{"formula": "Mo(cyclo[CCHCHCHCH])Cp adsorbed on Mo(110)", "xc": "RPBE//rev-vdW-DF2", "remark": "the same calculation in rev-vdW-DF2 missed its lab check", "formation energy with Mo(s), CH4(g) and H2(g) as reference states [eV]": 11.54}